GGA-PBEsol gives hexagonal KZnF3 (potassium zinc fluoride) (P63/mmc) a net spin moment of 0.0 μB per atom.
r²SCAN gives rhombohedral LaUSe2 (lanthanum uranium selenide) (R-3m) an average surface energy γ_avg of the Wulff particle of 0.56 J/m², a surface area fraction of the dominant form on the equilibrium crystal shape of 100 %, a flatness of the crystal's equilibrium form of 1, a Wulff shape elongation of 1, a degree of sphericity of the equilibrium crystal habit of 0.81 and a formation energy of a 5 nm nanoparticle of -1.695 eV per atom.
GGA-PBEsol predicts that orthorhombic Y3AuO6 (yttrium gold oxide) (Cmmm) has a net spin moment of 0.0 μB per atom.
r²SCAN gives Fe2Ni2S (I4/m) an E_f of -0.1 eV per atom.
HSE gives tetragonal Ge1 Li2 S4 Sr1 (I-42m) a net spin moment of 0.0 μB per atom.
r²SCAN+D4 gives monoclinic TiTaTe4 (titanium tantalum telluride) (P2/m) an incompressibility of 29 GPa.
r²SCAN gives rhombohedral ordered LaGa0.5Al1.5 (R-3m) a shear elastic modulus of 47 GPa and an E of 115 GPa.
r²SCAN predicts that monoclinic Li2 O9 Si4 (P21/c) has a shear elastic modulus of 40.4 GPa and an E of 98.8 GPa.
HSE predicts that triclinic K2 O4 Zr1 (P-1) has a calculated direct band gap of 5.39 eV.
r²SCAN gives triclinic Sr7Ag24BeF48 (strontium silver beryllium fluoride) (P1) an E_f of -2.1 eV per atom.
r²SCAN+rVV10 predicts that monoclinic Cs3 Sb4 Sn2 Ta18 W12 (C2/m) has an average volume per atom of 25 Å³ per atom.
r²SCAN predicts that monoclinic Ag1 B1 O2 (Cc) has a ρ_calc of 4.38 g/cc and an E_compound − E_competing phases of 62 meV atom⁻¹.
r²SCAN+rVV10 predicts that the (100) surface of Ag4PbMg13In2Te20 (I-4) has an E_vac − E_VBM of 5.5 eV.
r²SCAN predicts that orthorhombic Br1 I4 Na1 Sn2 (Cmcm) has an incompressibility of 12 GPa.
RPA, on RPBE's structures predicts that the (101) facet of L10 PdHg (sites: 1) has an E_ads^RPA(OH) of 1.03 eV.
r²SCAN gives tetragonal LiScTiO4 (lithium scandium titanium oxide) (P4122) a net spin moment of 0.0 μB per atom.